{"compound": "Ti4TaRh3 intermetallic", "space_group": "P4/mmm", "method": "PBEsol", "remark": "doubtful: the cell is unstable against strain in DFT", "second-order elastic constant C11 [GPa]": 203.2, "second-order elastic constant C12 [GPa]": 233.7, "second-order elastic constant C13 [GPa]": 149.0, "second-order elastic constant C33 [GPa]": 267.9, "second-order elastic constant C44 [GPa]": 71.14}
{"compound": "ScPtRhIn intermetallic", "space_group": "F-43m", "method": "HSE06", "remark": "doubtful: the cell is unstable against strain in DFT", "second-order elastic constant C11 [GPa]": 71.97, "second-order elastic constant C12 [GPa]": 204.7, "second-order elastic constant C44 [GPa]": 82.13}
{"compound": "TiNbAs", "space_group": "P4/nmm", "method": "PET-OMAD-S (machine-learned potential)", "remark": "doubtful: the cell is unstable against strain in DFT", "second-order elastic constant C11 [GPa]": 170.9, "second-order elastic constant C12 [GPa]": 173.4, "second-order elastic constant C13 [GPa]": 83.75, "second-order elastic constant C33 [GPa]": 309.3, "second-order elastic constant C44 [GPa]": 30.43}
{"compound": "HfZrSn2S8 (hafnium zirconium tin sulfide)", "space_group": "I-4m2", "method": "PBEsol", "remark": "doubtful: the cell is unstable against strain in DFT", "second-order elastic constant C11 [GPa]": 138.4, "second-order elastic constant C12 [GPa]": 34.20, "second-order elastic constant C13 [GPa]": 53.80, "second-order elastic constant C33 [GPa]": 220.8, "second-order elastic constant C44 [GPa]": 25.50}
{"compound": "CoCuAl4 intermetallic", "space_group": "R-3m", "method": "EAM (force field)", "second-order elastic constant C11 [GPa]": 102.4, "second-order elastic constant C12 [GPa]": 92.95, "second-order elastic constant C13 [GPa]": 102.6, "second-order elastic constant C33 [GPa]": 99.85, "second-order elastic constant C44 [GPa]": 12.60}
{"compound": "AuInSe2 (gold indium selenide)", "space_group": "R-3m", "method": "PET-OMAD-S (machine-learned potential)", "second-order elastic constant C11 [GPa]": 54.31, "second-order elastic constant C12 [GPa]": 29.63, "second-order elastic constant C13 [GPa]": 43.25, "second-order elastic constant C33 [GPa]": 200.3, "second-order elastic constant C44 [GPa]": 2.73}
{"compound": "Ti4MoV3C4 (titanium molybdenum vanadium carbide)", "space_group": "R3m", "method": "PBEsol", "remark": "doubtful: the cell is unstable against strain in DFT", "second-order elastic constant C11 [GPa]": 249.3, "second-order elastic constant C12 [GPa]": 179.0, "second-order elastic constant C13 [GPa]": 132.8, "second-order elastic constant C33 [GPa]": 307.1, "second-order elastic constant C44 [GPa]": -6.37}
{"compound": "Rb4OSe", "space_group": "P4/mmm", "method": "LDA", "remark": "doubtful: the cell is unstable against strain in DFT", "second-order elastic constant C11 [GPa]": 32.05, "second-order elastic constant C12 [GPa]": 17.11, "second-order elastic constant C13 [GPa]": 14.22, "second-order elastic constant C33 [GPa]": 56.29, "second-order elastic constant C44 [GPa]": -1.27}
{"compound": "ZnZrNi2 intermetallic", "space_group": "P4/mmm", "method": "SevenNet-l3i5 (machine-learned potential)", "second-order elastic constant C11 [GPa]": 133.9, "second-order elastic constant C12 [GPa]": 153.0, "second-order elastic constant C13 [GPa]": 138.8, "second-order elastic constant C33 [GPa]": 214.9, "second-order elastic constant C44 [GPa]": 54.04}
{"compound": "PdFeOTe", "space_group": "P4/nmm", "method": "MACE-MPA-0 (machine-learned potential)", "second-order elastic constant C11 [GPa]": 173.8, "second-order elastic constant C12 [GPa]": 117.4, "second-order elastic constant C13 [GPa]": 49.30, "second-order elastic constant C33 [GPa]": 104.3, "second-order elastic constant C44 [GPa]": 5.63, "νH": 0.385}
{"compound": "K6AgAuO2 (potassium silver gold oxide)", "space_group": "P-6m2", "method": "PBEsol", "second-order elastic constant C11 [GPa]": 15.63, "second-order elastic constant C12 [GPa]": 5.37, "second-order elastic constant C13 [GPa]": 1.51, "second-order elastic constant C33 [GPa]": 34.46, "second-order elastic constant C44 [GPa]": -1.43}
{"compound": "Na8SF6", "space_group": "R-3", "method": "PBEsol", "second-order elastic constant C11 [GPa]": 54.86, "second-order elastic constant C12 [GPa]": 32.58, "second-order elastic constant C13 [GPa]": 14.49, "second-order elastic constant C33 [GPa]": 34.93, "second-order elastic constant C44 [GPa]": 9.61}
{"compound": "K2CdGeTe4", "space_group": "I-4", "method": "LDA", "remark": "doubtful: the cell is unstable against strain in DFT", "second-order elastic constant C11 [GPa]": 43.96, "second-order elastic constant C12 [GPa]": 19.07, "second-order elastic constant C13 [GPa]": 14.87, "second-order elastic constant C33 [GPa]": 19.12, "second-order elastic constant C44 [GPa]": 7.06}
{"compound": "Pt2CuIn intermetallic", "space_group": "Fm-3m", "method": "HSEsol", "remark": "doubtful: the cell is unstable against strain in DFT", "second-order elastic constant C11 [GPa]": 106.3, "second-order elastic constant C12 [GPa]": 240.6, "second-order elastic constant C44 [GPa]": 87.16}
{"compound": "Pb3Ge2S3Se2", "space_group": "R3m", "method": "PBEsol", "remark": "doubtful: the cell is unstable against strain in DFT", "second-order elastic constant C11 [GPa]": 87.10, "second-order elastic constant C12 [GPa]": 38.66, "second-order elastic constant C13 [GPa]": 37.53, "second-order elastic constant C33 [GPa]": 73.50, "second-order elastic constant C44 [GPa]": -5.99}
{"compound": "Na2CoO2 (sodium cobalt oxide)", "space_group": "R-3m", "method": "SevenNet-0 (machine-learned potential)", "second-order elastic constant C11 [GPa]": 63.80, "second-order elastic constant C12 [GPa]": 64.09, "second-order elastic constant C13 [GPa]": 0.31, "second-order elastic constant C33 [GPa]": 0.53, "second-order elastic constant C44 [GPa]": -0.07}